Computed values

PBE0-D3(BJ)//ωB97X-D3(BJ) run on gas-phase dissociative ionization e⁻ + Si(NMe2)(OMe)3 → Si(OMe)3 + NMe2⁺ (rearranged) + 2 e⁻ (remark: not checked against measurements) finished: minimum energy thermochemically required for the reaction at 0 K = 10.04 eV
r2SCAN-D4//ωB97X-D3(BJ) run on gas-phase dissociative ionization e⁻ + Mn(OH)(acac) → Mn(acac) + OH⁺ + 2 e⁻, acac: acetylacetonato (remark: not checked against measurements) finished: minimum energy thermochemically required for the reaction at 0 K = 17.23 eV
PBE0-D3(BJ)//ωB97X-D3(BJ) run on gas-phase dissociative ionization e⁻ + BMe(NMe2) → BMe + NMe2⁺ (rearranged) + 2 e⁻ (remark: not checked against measurements) finished: minimum energy thermochemically required for the reaction at 0 K = 10.22 eV
r2SCAN-D4//ωB97X-D3(BJ) run on the gas-phase dissociative ionization e⁻ + Ti(OMe)4(AsH3) → Ti(OMe)3(AsH3) + OCH3⁺ (rearranged) + 2 e⁻ (remark: not checked against measurements) finished: minimum energy thermochemically required for the reaction at 0 K = 11.63 eV
PBE0-D3(BJ)//ωB97X-D3(BJ) run on the gas-phase dissociative electron attachment e⁻ + GeCl3(hfac) → GeCl2(hfac) + Cl⁻, hfac: hexafluoroacetylacetonato (remark: not checked against measurements) finished: minimum energy thermochemically required for the reaction at 0 K = -0.72 eV
ωB97M-V//ωB97X-D3(BJ) run on gas-phase dissociative ionization e⁻ + MgH(NMe2) → MgH + NMe2⁺ (rearranged) + 2 e⁻ (remark: not checked against measurements) finished: minimum energy thermochemically required for the reaction at 0 K = 8.71 eV
r2SCAN-D4//ωB97X-D3(BJ) run on the gas-phase dissociative ionization e⁻ + Hf(NMe2)3(OAc) → Hf(NMe2)3 + OAc⁺ (rearranged) + 2 e⁻ (remark: not checked against measurements) finished: minimum energy thermochemically required for the reaction at 0 K = 13.50 eV
CCSD(T)//ωB97X-D3(BJ) run on the gas-phase dissociative electron attachment e⁻ + SeMe(NiPr2) → Se(NiPr2)⁻ + CH3 (remark: not checked against measurements) finished: minimum energy thermochemically required for the reaction at 0 K = 0.76 eV
B2GP-PLYP-D3(BJ)//ωB97X-D3(BJ) run on gas-phase dissociative ionization e⁻ + HfBr(NMe2) → HfBr + NMe2⁺ (rearranged) + 2 e⁻ (remark: not checked against measurements; the spin-orbit correction may lower a closed shell slightly too much; spin-contaminated) finished: minimum energy thermochemically required for the reaction at 0 K = 10.00 eV
r2SCAN-D4//ωB97X-D3(BJ) run on the gas-phase dissociative ionization e⁻ + V(OH)(OEt)3 → V(OH)(OEt)2⁺ + OEt + 2 e⁻ (remark: not checked against measurements; a structure keeps a stray imaginary mode) finished: minimum energy thermochemically required for the reaction at 0 K = 10.00 eV
B2GP-PLYP-D3(BJ)//ωB97X-D3(BJ) run on gas-phase ion-pair formation e⁻ + SbMe2(NEt2) → SbMe(NEt2)⁺ + CH3⁻ + e⁻ (remark: not checked against measurements) finished: minimum energy thermochemically required for the reaction at 0 K = 8.55 eV
r2SCAN-D4//ωB97X-D3(BJ) run on the gas-phase dissociative electron attachment e⁻ + PtCpMe3 → PtCpMe2⁻ + CH3 (remark: not checked against measurements) finished: minimum energy thermochemically required for the reaction at 0 K = 0.52 eV